Calculated properties

Formula & Symmetry & System & experiment & Method & Calculated smallest valence-to-conduction band gap at the same k-point [eV] \\
\hline
monoclinic In$_2$Ga$_3$AlN$_6$ & Cm, No. 8 & under biaxial strain of +2.4% in the (100) plane & - & MS2 & 0.908 \\
tetragonal Li$_2$NiH$_4$ & I4/mmm, No. 139 & - & - & DFT (PBE) & 0.697 \\
tetragonal Ba$_2$MgCl$_4$I$_2$ & I4/mmm, No. 139 & pressure: 1.5 GPa & - & HSE06@PBE & 4.694 \\
wurtzite ZnSe & - & - & band gap = 2.8 eV (wurtzite) & hybrid DFT (HSE06) & 2.565 \\
tetragonal Ga$_3$P$_2$Bi & I$\bar{4}$m2, No. 119 & - & - & DFT (r2SCAN) & 0.191 \\
rhombohedral ordered YAl$_{0.5}$Ga$_{0.5}$O$_3$ & R3, No. 146 & - & - & PBE0 & 6.148 \\
rutile SnO$_2$ & - & - & band gap = 3.7 eV (rutile, 0 K) & DFT (PBE) & 1.050 \\
rhombohedral Bi$_2$Se$_3$ & R$\bar{3}$m, No. 166 & - & band gap = 0.27 eV (tetradymite, 298 K) & revPBE+D3(BJ) & 0.190 \\